{"compound": "adsorbed Nb(CH3)3Cl on Si-terminated NbSi2(10-12)", "method": "rev-vdW-DF2", "remark": "some starts fell apart, so it may be short-lived", "longest Nb-C bond length within the adsorbate [Å]": 2.56, "Nb-H bond length within the adsorbate [Å]": 2.16, "C-H bond length within the adsorbate [Å]": 1.15, "Nb-Cl bond length within the adsorbate [Å]": 2.74}